Relaxed structures from a DFT study of interstitial H in amorphous In2O3 (in cells of 150 atoms)

They can include metastable forms and reference structures, such as a clean host or a free molecule. Learned potentials proposed many of the starting structures, and made any amorphous part.

A periodic cell (HIn60O90, charge +1), relaxed in r2SCAN:
151
Lattice="12.5495 0 0 0 12.5495 0 0 0 12.5495" pbc="T T T"
In 11.535 12.069 0.057
O 10.509 7.512 0.154
In 8.995 6.028 0.289
O 7.297 4.818 0.419
In 12.452 8.242 0.522
O 10.153 4.044 0.634
In 5.565 5.817 0.609
In 3.361 9.031 0.649
O 3.826 4.684 0.66
O 5.273 10.181 0.655
O 1.776 2.193 0.852
In 12.281 3.28 0.903
O 1.928 7.422 0.897
O 11.298 10.048 0.95
O 7.554 7.695 1.065
In 9.278 9.147 1.073
O 1.035 4.881 1.193
O 9.85 0.039 1.281
In 1.914 12.483 1.31
H 9.691 11.694 1.637
O 7.379 2.599 1.8
O 1.938 10.267 1.937
In 7.808 0.497 1.971
O 12.467 12.394 2.043
O 5.799 12.427 2.095
In 2.683 3.671 2.188
O 8.034 10.719 2.184
O 9.228 5.853 2.43
O 12.324 8.027 2.647
O 4.262 8.758 2.63
O 4.353 2.598 2.728
In 9.222 3.688 2.657
O 11.388 2.85 2.772
O 5.844 5.837 2.81
In 5.94 10.201 2.761
In 12.357 10.273 2.841
In 1.434 6.714 2.935
O 9.442 8.393 3.13
In 11.002 0.762 3.157
O 2.576 0.198 3.269
In 7.641 6.979 3.303
In 5.998 3.604 3.423
O 9.073 1.4 3.472
O 2.991 5.367 3.54
In 4.59 0.686 3.633
In 10.788 6.821 3.725
In 4.385 7.037 3.784
O 10.579 11.139 3.792
In 2.764 10.036 3.968
O 6.808 8.763 4.135
O 1.534 2.972 4.204
O 7.82 3.924 4.205
In 8.685 10.073 4.183
O 4.641 11.099 4.18
O 0.201 5.766 4.363
O 2.409 7.945 4.473
In 12.087 3.731 4.638
O 10.302 4.833 4.551
O 6.188 1.707 4.653
O 0.744 10.689 4.713
In 1.598 0.907 4.95
O 7.459 11.614 5.021
O 11.953 0.989 5.08
In 8.098 1.057 5.26
O 4.792 4.008 5.413
In 2.676 4.273 5.457
O 7.543 6.338 5.514
O 11.198 7.821 5.527
In 11.394 11.504 5.66
O 3.784 0.801 5.828
O 4.882 7.169 5.795
In 8.773 4.621 5.922
O 8.811 9.49 6.222
O 3.181 10.064 6.208
In 0.26 6.834 6.343
In 4.859 11.386 6.261
In 5.302 2.192 6.537
O 9.676 12.494 6.482
O 8.885 2.502 6.562
In 7.059 8.148 6.571
O 11.68 3.493 6.67
O 2.049 5.837 6.747
In 3.164 7.919 6.662
In 5.625 5.382 6.75
O 1.375 12.509 6.794
In 10.86 1.623 7.123
O 2.302 3.033 7.128
In 1.283 10.449 7.126
In 7.944 11.267 7.14
O 6.241 0.225 7.204
O 11.631 10.255 7.244
In 10.37 8.419 7.348
O 6.092 9.977 7.368
O 1.277 8.353 7.51
O 6.452 3.597 7.798
In 2.636 1.112 7.954
O 9.007 4.806 8.038
O 11.58 6.634 8.1
O 6.239 6.784 8.114
O 8.57 7.731 8.168
O 4.148 5.161 8.34
O 11.88 0.406 8.518
O 4.452 2.016 8.534
In 11.194 4.604 8.467
In 8.282 2.766 8.622
In 2.159 4.605 8.675
O 3.739 8.446 8.678
O 3.83 11.8 8.868
O 8.69 10.878 9.018
O 10.426 2.614 9.161
In 11.325 11.021 9.238
In 5.686 0.544 9.306
O 0.409 3.792 9.344
In 7.778 5.949 9.328
In 4.984 10.023 9.303
O 0.988 10.514 9.298
O 7.707 0.975 9.465
O 10.61 9.011 9.509
In 5.025 3.753 9.678
In 4.702 6.879 9.741
In 1.778 8.495 9.76
In 12.489 1.825 9.893
In 8.447 8.972 9.875
O 1.964 1.152 10.014
O 2.54 6.514 10.202
O 6.263 8.581 10.154
O 10.829 5.16 10.521
In 10.974 7.184 10.462
O 8.122 3.532 10.635
O 3.001 3.933 10.646
O 5.975 5.417 10.556
O 6.032 11.464 10.581
In 2.327 11.607 10.584
In 8.341 11.997 10.812
O 8.708 6.991 10.858
O 10.45 11.959 10.893
O 0.28 7.901 11.092
O 3.097 9.694 11.137
O 5.265 2.2 11.206
In 10.103 3.353 11.199
In 3.082 2.153 11.668
O 8.288 9.933 11.83
O 11.68 2.022 11.855
In 2.358 5.681 12.103
O 0.927 11.889 12.077
In 6.444 8.782 12.206
O 3.494 0.143 12.31
In 7.003 2.82 12.279
O 4.692 7.47 12.275
O 7.404 0.591 12.388
In 5.483 12.17 12.533

A periodic cell (HIn60O90, charge +1), relaxed in HSE06:
151
Lattice="12.5495 0 0 0 12.5495 0 0 0 12.5495" pbc="T T T"
In 11.527 11.982 0.065
O 10.488 7.508 0.152
In 8.963 6.045 0.298
O 7.264 4.842 0.388
In 12.432 8.198 0.529
O 10.16 4.086 0.619
O 3.828 4.712 0.672
In 5.558 5.839 0.674
In 3.353 9.022 0.68
O 5.275 10.18 0.674
O 1.795 2.205 0.852
In 12.274 3.293 0.9
O 1.912 7.417 0.919
O 11.304 10.01 0.964
O 7.55 7.704 1.062
In 9.265 9.141 1.083
O 1.041 4.866 1.172
O 9.854 0.013 1.27
In 1.899 12.503 1.319
H 9.674 11.685 1.648
O 7.425 2.609 1.771
In 7.814 0.507 1.944
O 1.948 10.282 1.965
O 12.452 12.372 2.038
O 5.813 12.443 2.096
In 2.696 3.678 2.176
O 8.034 10.711 2.191
O 9.205 5.859 2.436
In 9.219 3.705 2.622
O 12.317 8.017 2.647
O 4.262 8.743 2.646
O 4.369 2.63 2.749
O 11.366 2.851 2.765
O 5.845 5.843 2.844
In 5.939 10.2 2.763
In 12.368 10.263 2.85
In 1.427 6.721 2.953
O 9.432 8.391 3.136
In 11.005 0.752 3.155
O 2.57 0.271 3.26
In 7.64 6.992 3.315
O 9.07 1.349 3.461
In 6.006 3.604 3.463
O 2.976 5.365 3.537
In 4.588 0.701 3.619
In 10.779 6.838 3.745
In 4.367 7.026 3.798
O 10.591 11.116 3.801
In 2.761 10.016 3.978
O 6.812 8.772 4.132
O 1.512 2.985 4.23
O 7.844 3.891 4.191
In 8.687 10.079 4.182
O 4.622 11.106 4.15
O 0.191 5.777 4.362
O 2.406 7.94 4.48
In 12.071 3.753 4.626
O 10.299 4.868 4.562
O 6.185 1.702 4.668
O 0.757 10.67 4.712
In 1.601 0.919 4.963
O 7.461 11.612 5.039
O 11.967 0.949 5.063
In 8.102 1.052 5.247
O 4.791 4.005 5.429
In 2.676 4.266 5.455
O 7.548 6.334 5.502
O 11.223 7.847 5.526
In 11.403 11.497 5.657
O 3.802 0.787 5.818
O 4.851 7.141 5.797
In 8.765 4.608 5.909
O 8.817 9.488 6.214
O 3.2 10.063 6.211
In 4.884 11.382 6.215
In 0.277 6.854 6.339
In 5.295 2.178 6.546
O 9.683 12.489 6.476
O 8.857 2.489 6.567
O 11.646 3.464 6.637
In 7.082 8.137 6.563
O 2.034 5.814 6.743
In 3.181 7.931 6.686
In 5.601 5.375 6.772
O 1.405 12.503 6.8
In 10.834 1.615 7.136
O 2.352 3.007 7.122
In 1.303 10.446 7.132
In 7.951 11.26 7.132
O 6.223 0.196 7.213
O 11.652 10.268 7.247
In 10.377 8.422 7.34
O 6.092 9.963 7.329
O 1.304 8.354 7.516
O 6.434 3.587 7.796
In 2.656 1.091 7.969
O 8.984 4.807 8.02
O 11.567 6.627 8.048
O 6.234 6.802 8.085
O 8.574 7.748 8.163
In 11.19 4.605 8.424
O 4.135 5.168 8.355
O 11.867 0.417 8.533
O 4.464 1.996 8.55
In 8.271 2.775 8.629
In 2.168 4.567 8.65
O 3.747 8.462 8.708
O 3.827 11.783 8.916
O 8.612 10.868 9.026
O 10.417 2.634 9.134
In 5.033 10.028 9.249
In 11.376 11.016 9.244
In 5.695 0.528 9.303
O 0.408 3.783 9.272
In 7.777 5.977 9.293
O 1.005 10.51 9.305
O 7.7 0.98 9.465
O 10.606 9.019 9.488
In 5.018 3.753 9.683
In 4.71 6.881 9.744
In 1.794 8.501 9.808
In 12.496 1.843 9.881
In 8.451 8.972 9.881
O 1.961 1.147 10.011
O 6.259 8.585 10.161
O 2.576 6.544 10.255
O 10.862 5.179 10.462
O 6.001 5.418 10.483
In 10.961 7.195 10.457
O 2.99 3.925 10.641
O 6.019 11.462 10.586
In 2.332 11.6 10.611
O 8.149 3.499 10.653
O 8.719 6.982 10.836
In 8.341 11.999 10.805
O 10.454 11.909 10.894
O 0.255 7.908 11.095
O 5.261 2.239 11.225
In 10.127 3.408 11.178
O 3.018 9.686 11.216
In 3.078 2.145 11.657
O 11.697 2.109 11.817
O 8.287 9.919 11.834
In 2.365 5.681 12.117
O 0.918 11.948 12.079
In 6.438 8.794 12.208
O 3.498 0.149 12.32
In 7.006 2.833 12.272
O 4.716 7.478 12.318
O 7.389 0.576 12.377
In 5.478 12.158 12.539

A periodic cell (HIn60O90, charge +1), relaxed in r2SCAN:
151
Lattice="12.5495 0 0 0 12.5495 0 0 0 12.5495" pbc="T T T"
In 11.428 12.071 0.123
O 10.483 7.54 0.172
In 8.989 6.055 0.333
O 7.287 4.838 0.409
In 12.444 8.223 0.531
In 5.561 5.829 0.629
O 10.133 4.111 0.67
O 3.824 4.707 0.664
In 3.381 9.041 0.663
O 5.288 10.192 0.667
O 1.768 2.2 0.844
In 12.264 3.321 0.915
O 1.935 7.439 0.905
O 11.309 10.034 0.96
O 7.557 7.754 1.118
In 9.283 9.233 1.108
O 9.988 0.482 1.199
O 1.035 4.912 1.203
In 1.883 12.47 1.29
In 8.021 0.419 1.873
O 7.365 2.597 1.85
O 2.005 10.263 1.898
O 12.52 12.313 2.117
O 5.92 12.424 2.085
In 2.672 3.668 2.174
O 8.074 10.738 2.264
O 9.144 5.847 2.491
O 4.366 2.597 2.628
In 9.217 3.66 2.68
O 12.308 7.994 2.653
O 4.322 8.768 2.663
O 11.434 2.877 2.77
O 5.87 5.837 2.841
In 5.978 10.222 2.77
In 12.347 10.251 2.847
In 1.412 6.691 2.938
In 11.002 0.758 3.085
O 2.599 0.2 3.244
O 9.469 8.431 3.162
In 7.636 7.089 3.318
In 5.955 3.642 3.411
In 4.601 0.663 3.505
O 9.119 1.49 3.465
O 2.989 5.363 3.521
In 10.765 6.801 3.731
In 4.366 7.017 3.785
In 2.808 10.012 3.944
O 10.679 11.184 3.928
O 1.569 3.011 4.162
O 6.866 8.868 4.216
In 8.796 10.156 4.245
O 4.696 11.141 4.231
O 7.77 3.704 4.383
O 0.18 5.754 4.393
O 10.264 4.77 4.51
O 2.429 7.913 4.452
In 12.082 3.697 4.629
O 5.955 1.724 4.676
O 0.823 10.568 4.652
In 1.648 0.982 4.911
O 12.003 1.134 5.041
In 7.931 1.516 5.109
O 7.939 11.955 5.169
O 4.744 4.041 5.409
In 2.639 4.31 5.449
O 7.546 6.341 5.502
O 11.114 7.739 5.575
In 11.756 11.592 5.685
O 4.89 7.16 5.789
O 3.629 0.794 5.922
H 9.41 12.351 5.861
In 8.805 4.668 5.953
O 3.155 9.995 6.194
O 8.747 9.565 6.275
In 0.195 6.792 6.399
In 4.687 11.414 6.355
In 5.128 2.215 6.573
O 8.985 2.465 6.612
In 7.041 8.184 6.565
O 11.7 3.612 6.688
In 5.649 5.373 6.744
In 3.147 7.853 6.659
O 1.249 12.408 6.691
O 9.99 12.394 6.667
O 2.018 5.826 6.763
In 10.967 1.71 7.15
O 2.258 3.006 7.103
O 6.104 0.238 7.19
In 1.345 10.366 7.222
In 7.801 11.345 7.205
O 11.699 10.237 7.252
In 10.343 8.501 7.36
O 6.035 10.007 7.37
O 1.274 8.283 7.55
O 6.428 3.547 7.766
In 2.516 1.062 7.94
O 8.967 4.808 8.058
O 6.235 6.794 8.099
O 11.534 6.668 8.171
O 8.56 7.756 8.178
O 4.146 5.146 8.325
O 11.981 0.467 8.534
In 11.168 4.635 8.529
O 4.35 2.022 8.578
In 8.274 2.757 8.633
In 2.163 4.574 8.675
O 3.723 8.436 8.668
O 3.735 11.765 8.766
O 8.631 10.894 9.014
O 10.423 2.635 9.171
In 11.356 11.061 9.225
In 5.621 0.567 9.302
In 7.779 6 9.336
In 4.928 10.025 9.332
O 0.985 10.485 9.343
O 7.67 0.923 9.351
O 0.4 3.838 9.376
O 10.588 9.064 9.53
In 5.021 3.753 9.694
In 4.708 6.878 9.724
In 1.779 8.461 9.794
In 8.427 9.008 9.888
O 1.963 1.144 10.021
In 12.5 1.867 9.954
O 2.572 6.513 10.222
O 6.242 8.596 10.159
O 10.72 5.192 10.546
O 5.985 5.421 10.534
In 10.938 7.218 10.467
O 5.945 11.492 10.561
In 2.282 11.608 10.626
O 8.092 3.442 10.665
O 2.998 3.934 10.653
In 8.354 12.043 10.784
O 8.658 7.047 10.892
O 10.457 11.994 10.855
O 0.273 7.852 11.105
O 3.11 9.706 11.127
O 5.256 2.201 11.223
In 10.064 3.359 11.248
In 3.079 2.151 11.675
O 11.7 2.144 11.843
O 8.269 9.986 11.848
In 2.351 5.694 12.116
O 0.833 11.955 12.063
In 6.457 8.788 12.213
O 3.482 0.127 12.314
O 7.397 0.595 12.345
In 6.979 2.815 12.339
O 4.708 7.488 12.303
In 5.489 12.179 12.543

A periodic cell (HIn60O90, charge +1), relaxed in HSE06:
151
Lattice="12.5495 0 0 0 12.5495 0 0 0 12.5495" pbc="T T T"
In 5.484 12.165 0.002
In 11.426 12.021 0.121
O 10.462 7.536 0.166
In 8.964 6.069 0.343
O 7.26 4.863 0.377
In 12.419 8.191 0.532
O 10.137 4.138 0.656
O 3.826 4.725 0.68
In 5.554 5.841 0.691
In 3.374 9.039 0.688
O 5.29 10.19 0.69
O 1.789 2.214 0.843
In 12.259 3.334 0.917
O 1.917 7.441 0.921
O 11.308 10.009 0.966
O 7.558 7.757 1.116
In 9.273 9.228 1.112
O 10.001 0.448 1.192
O 1.041 4.901 1.19
In 1.878 12.485 1.298
In 8.03 0.419 1.846
O 7.394 2.608 1.822
O 2.026 10.28 1.916
O 12.515 12.297 2.107
O 5.928 12.434 2.088
In 2.679 3.672 2.174
O 8.067 10.735 2.274
O 9.13 5.845 2.496
O 12.299 7.989 2.648
O 4.377 2.629 2.663
In 9.216 3.664 2.658
O 4.319 8.761 2.684
O 11.421 2.882 2.765
In 5.973 10.224 2.78
In 12.356 10.249 2.841
O 5.866 5.841 2.87
In 1.402 6.699 2.953
In 11.006 0.748 3.076
O 2.604 0.272 3.232
O 9.459 8.424 3.163
In 7.636 7.093 3.323
O 9.12 1.472 3.441
In 5.962 3.645 3.44
In 4.609 0.677 3.496
O 2.973 5.367 3.522
In 10.758 6.813 3.748
In 4.349 7.012 3.797
In 2.804 9.995 3.949
O 10.689 11.162 3.926
O 1.554 3.023 4.188
O 6.868 8.868 4.208
In 8.805 10.157 4.239
O 4.676 11.149 4.219
O 7.786 3.69 4.362
O 0.163 5.768 4.39
O 10.259 4.793 4.521
O 2.42 7.912 4.456
In 12.072 3.716 4.619
O 0.834 10.578 4.632
O 5.968 1.713 4.691
In 1.649 0.983 4.917
O 12.023 1.087 5.01
In 7.949 1.505 5.09
O 7.976 11.956 5.194
O 4.744 4.033 5.424
In 2.642 4.304 5.451
O 7.545 6.337 5.492
O 11.136 7.769 5.571
In 11.768 11.578 5.673
O 4.856 7.132 5.792
O 3.636 0.791 5.926
In 8.789 4.657 5.94
H 9.419 12.337 5.896
O 3.151 9.992 6.197
O 8.745 9.555 6.261
In 4.673 11.413 6.337
In 0.209 6.819 6.395
In 5.133 2.202 6.579
O 8.963 2.449 6.613
In 7.053 8.169 6.553
O 11.685 3.57 6.661
In 3.152 7.86 6.678
O 1.27 12.408 6.707
O 10.026 12.384 6.675
In 5.623 5.365 6.763
O 2.006 5.813 6.755
O 2.304 2.993 7.107
O 6.09 0.203 7.195
In 10.949 1.697 7.168
In 1.36 10.371 7.245
In 7.777 11.31 7.19
O 6.017 9.986 7.332
O 11.723 10.243 7.254
In 10.344 8.505 7.351
O 1.294 8.287 7.562
O 6.417 3.542 7.759
In 2.54 1.049 7.947
O 8.951 4.809 8.037
O 11.521 6.662 8.123
O 6.229 6.807 8.071
O 8.556 7.774 8.168
O 4.134 5.153 8.339
In 11.171 4.635 8.487
O 11.969 0.478 8.563
O 4.372 2.005 8.589
In 8.269 2.765 8.638
In 2.173 4.541 8.656
O 3.727 8.442 8.69
O 3.728 11.745 8.775
O 8.517 10.882 9.026
O 10.418 2.656 9.149
In 11.404 11.055 9.232
In 5.632 0.549 9.294
O 0.403 3.831 9.315
In 7.778 6.021 9.3
In 4.958 10.024 9.296
O 7.66 0.942 9.37
O 1 10.484 9.357
O 10.574 9.074 9.502
In 5.013 3.752 9.699
In 4.715 6.877 9.721
In 1.798 8.468 9.838
In 12.518 1.887 9.945
In 8.422 9.003 9.895
O 1.97 1.14 10.018
O 6.229 8.594 10.174
O 2.607 6.545 10.281
O 10.763 5.21 10.494
O 6.008 5.42 10.463
In 10.928 7.23 10.451
O 2.991 3.928 10.647
O 5.904 11.493 10.565
In 2.288 11.608 10.648
O 8.123 3.417 10.68
In 8.352 12.045 10.777
O 8.675 7.035 10.862
O 10.449 11.931 10.856
O 0.245 7.877 11.1
O 5.254 2.243 11.245
In 10.089 3.414 11.226
O 3.063 9.706 11.182
In 3.082 2.15 11.671
O 11.717 2.215 11.813
O 8.26 9.967 11.853
In 2.364 5.7 12.139
O 0.831 11.989 12.067
In 6.446 8.794 12.223
O 3.486 0.136 12.322
O 7.384 0.573 12.337
In 6.989 2.827 12.329
O 4.726 7.494 12.361

A periodic cell (HIn60O90, charge -1), relaxed in r2SCAN:
151
Lattice="12.5495 0 0 0 12.5495 0 0 0 12.5495" pbc="T T T"
In 5.432 12.148 0
O 10.507 7.527 0.154
In 11.385 12.143 0.202
In 8.998 6.017 0.314
O 7.318 4.73 0.547
In 12.439 8.304 0.525
O 10.174 4.098 0.569
In 5.611 5.818 0.596
In 3.331 9.037 0.646
O 5.237 10.143 0.631
O 3.857 4.692 0.678
In 12.331 3.339 0.818
O 1.795 2.213 0.868
O 1.909 7.452 0.893
O 7.535 7.603 1.029
O 11.241 10.068 0.978
In 9.257 9.126 1.116
O 1.09 4.925 1.161
O 9.962 0.655 1.285
In 1.847 12.489 1.341
In 7.951 0.275 1.845
O 7.505 2.439 1.879
O 1.914 10.278 1.943
O 7.936 10.539 2.141
O 5.819 12.395 2.071
In 2.69 3.683 2.214
O 12.451 12.372 2.176
O 9.37 5.835 2.438
In 9.236 3.665 2.553
O 12.334 8.069 2.644
O 4.214 8.721 2.61
O 4.391 2.607 2.701
O 11.593 3.003 2.7
In 5.892 10.114 2.739
O 5.805 5.857 2.795
In 1.452 6.735 2.919
In 12.297 10.297 2.879
In 10.965 0.925 3.142
O 9.365 8.345 3.179
O 2.591 0.257 3.261
In 6.016 3.604 3.421
In 7.672 6.774 3.42
H 8.585 0.054 3.5
In 4.631 0.691 3.601
O 3 5.379 3.556
In 10.814 6.91 3.776
In 4.408 7.05 3.819
O 10.501 11.067 3.815
O 7.788 4.323 4.017
In 2.722 10.033 3.977
O 9.614 2.205 4.074
O 6.748 8.643 4.146
O 4.593 11.071 4.099
O 1.532 3 4.241
In 8.588 10.05 4.196
O 0.224 5.802 4.337
O 2.402 7.951 4.498
In 11.988 3.799 4.612
O 6.261 1.766 4.655
O 0.749 10.664 4.752
O 10.359 5.147 4.886
In 1.601 0.934 4.955
O 11.985 0.898 5.093
In 8.177 1.014 5.067
O 7.234 11.524 5.151
O 4.808 4.001 5.446
In 2.68 4.271 5.479
O 11.322 8.029 5.501
In 11.357 11.463 5.633
O 7.471 6.298 5.656
O 3.866 0.802 5.771
O 4.853 7.162 5.842
In 8.717 4.529 5.908
In 4.993 11.361 6.144
O 8.787 9.492 6.237
O 3.223 10.092 6.226
In 0.281 6.872 6.3
O 9.606 12.479 6.404
In 5.358 2.171 6.562
O 8.72 2.459 6.605
O 11.669 3.435 6.639
In 7.047 8.149 6.618
In 3.166 7.957 6.692
In 5.616 5.389 6.798
O 2.05 5.85 6.758
O 1.45 12.53 6.811
In 10.782 1.608 7.032
In 1.282 10.482 7.119
O 2.342 3.031 7.159
In 7.92 11.301 7.182
O 6.186 0.21 7.292
In 10.385 8.435 7.334
O 11.618 10.296 7.275
O 6.081 9.959 7.415
O 1.28 8.387 7.528
O 6.421 3.62 7.875
In 2.684 1.103 7.987
O 8.973 4.783 8.046
O 11.572 6.642 8.015
O 6.222 6.799 8.18
O 8.588 7.724 8.179
In 11.164 4.619 8.386
O 4.15 5.184 8.4
O 11.813 0.41 8.464
O 4.464 2.031 8.576
In 8.254 2.75 8.658
In 2.164 4.621 8.683
O 3.724 8.458 8.721
O 8.713 10.867 9.019
O 3.778 11.832 9.002
O 10.407 2.626 9.118
O 0.387 3.839 9.28
In 7.783 5.942 9.329
In 4.955 10.052 9.302
O 0.958 10.538 9.31
In 11.317 11.039 9.274
In 5.658 0.545 9.371
O 7.694 0.945 9.481
O 10.608 9.006 9.513
In 5.032 3.762 9.734
In 12.472 1.858 9.79
In 4.704 6.898 9.801
In 1.756 8.513 9.769
In 8.441 8.961 9.88
O 1.929 1.176 10.024
O 2.524 6.528 10.221
O 6.25 8.608 10.164
O 10.794 5.182 10.436
In 10.955 7.193 10.487
O 5.986 5.422 10.626
O 6.022 11.441 10.605
In 2.234 11.63 10.649
O 8.106 3.48 10.69
O 2.998 3.933 10.663
In 8.338 11.97 10.806
O 8.685 6.978 10.877
O 10.436 11.96 10.936
O 0.258 7.928 11.098
In 10.116 3.366 11.162
O 3.008 9.706 11.176
O 5.266 2.189 11.269
In 3.062 2.149 11.683
O 11.759 2.147 11.748
O 8.289 9.911 11.831
In 2.402 5.702 12.123
O 0.796 11.951 12.125
O 4.672 7.448 12.243
In 6.452 8.764 12.213
O 3.44 0.124 12.323
O 7.379 0.521 12.362
In 7.043 2.744 12.365

A periodic cell (HIn60O90, charge -1), relaxed in HSE06:
151
Lattice="12.5495 0 0 0 12.5495 0 0 0 12.5495" pbc="T T T"
In 5.432 12.133 0.005
O 10.483 7.519 0.162
In 11.383 12.073 0.209
In 8.965 6.026 0.328
O 7.281 4.753 0.503
In 12.419 8.266 0.534
O 10.169 4.128 0.576
O 5.235 10.139 0.644
O 3.862 4.73 0.695
In 5.606 5.852 0.667
In 3.326 9.03 0.675
In 12.33 3.352 0.816
O 1.82 2.223 0.86
O 1.896 7.45 0.917
O 7.52 7.617 1.018
O 11.245 10.033 0.992
O 1.098 4.915 1.136
In 9.241 9.121 1.123
O 9.981 0.599 1.279
In 1.843 12.497 1.35
In 7.956 0.29 1.833
O 7.541 2.444 1.838
O 1.932 10.284 1.97
O 5.822 12.407 2.068
In 2.701 3.69 2.195
O 7.929 10.529 2.151
O 12.454 12.339 2.18
O 9.309 5.837 2.45
In 9.213 3.675 2.56
O 12.319 8.053 2.646
O 4.232 8.704 2.62
O 4.393 2.633 2.732
O 11.62 2.99 2.691
In 5.894 10.111 2.745
O 5.806 5.871 2.838
In 1.435 6.735 2.935
In 12.302 10.282 2.892
In 10.985 0.927 3.12
O 9.357 8.339 3.183
O 2.591 0.3 3.256
In 7.661 6.805 3.444
H 8.589 0.043 3.483
In 5.986 3.617 3.493
In 4.632 0.696 3.59
O 2.978 5.372 3.553
In 10.797 6.909 3.788
In 4.371 7.037 3.828
O 10.514 11.037 3.832
O 9.626 2.191 4.04
O 7.775 4.27 4.046
In 2.723 10.023 3.988
O 4.587 11.07 4.086
O 6.763 8.665 4.167
In 8.597 10.06 4.196
O 1.522 3.002 4.272
O 0.205 5.805 4.34
O 2.397 7.949 4.49
In 11.984 3.8 4.599
O 6.262 1.754 4.667
O 10.338 5.123 4.838
O 0.758 10.645 4.755
In 1.605 0.938 4.961
O 11.998 0.88 5.079
In 8.192 1.029 5.051
O 7.258 11.539 5.153
O 4.799 3.996 5.463
In 2.676 4.259 5.485
O 11.318 8.01 5.509
O 7.476 6.302 5.643
In 11.362 11.473 5.633
O 3.886 0.79 5.757
O 4.816 7.13 5.835
In 8.722 4.527 5.907
In 5.004 11.363 6.118
O 8.795 9.498 6.233
O 3.234 10.085 6.225
In 0.291 6.878 6.302
O 9.615 12.49 6.4
In 5.358 2.15 6.569
O 8.722 2.462 6.605
O 11.638 3.434 6.614
In 7.068 8.152 6.604
In 3.18 7.968 6.713
In 5.605 5.386 6.807
O 2.036 5.827 6.753
O 1.48 12.521 6.81
In 10.773 1.615 7.043
In 1.292 10.476 7.117
O 2.377 3.008 7.163
In 7.929 11.305 7.168
O 6.173 0.184 7.3
In 10.389 8.439 7.332
O 11.631 10.309 7.271
O 6.079 9.952 7.376
O 1.3 8.384 7.53
O 6.411 3.605 7.859
In 2.695 1.086 8.005
O 8.955 4.792 8.039
O 11.559 6.635 7.973
O 6.214 6.823 8.142
O 8.586 7.746 8.174
In 11.164 4.625 8.367
O 4.143 5.188 8.402
O 11.805 0.427 8.479
O 4.474 2.012 8.587
In 8.254 2.761 8.661
In 2.178 4.589 8.666
O 3.727 8.474 8.746
O 8.654 10.865 9.022
O 3.775 11.815 9.029
O 10.405 2.651 9.104
O 0.393 3.835 9.227
In 7.776 5.978 9.296
In 4.994 10.059 9.254
O 0.97 10.534 9.312
In 11.352 11.038 9.273
In 5.669 0.536 9.372
O 7.692 0.953 9.476
O 10.604 9.013 9.496
In 5.031 3.762 9.729
In 12.474 1.88 9.785
In 4.71 6.9 9.793
In 1.765 8.517 9.808
In 8.443 8.969 9.882
O 1.921 1.169 10.022
O 6.247 8.613 10.161
O 2.553 6.55 10.26
O 10.827 5.204 10.404
O 6.013 5.426 10.541
In 10.933 7.208 10.498
O 6.008 11.44 10.604
O 8.132 3.442 10.704
O 3.003 3.925 10.658
In 2.235 11.622 10.669
In 8.344 11.979 10.798
O 8.695 6.975 10.857
O 10.441 11.912 10.936
O 0.234 7.931 11.104
In 10.13 3.422 11.155
O 2.935 9.698 11.242
O 5.267 2.218 11.274
In 3.063 2.137 11.667
O 11.772 2.227 11.72
O 8.285 9.901 11.831
In 2.414 5.71 12.134
O 0.795 11.987 12.134
In 6.442 8.777 12.205
O 3.448 0.127 12.325
O 4.693 7.451 12.268
O 7.371 0.501 12.355
In 7.044 2.752 12.357
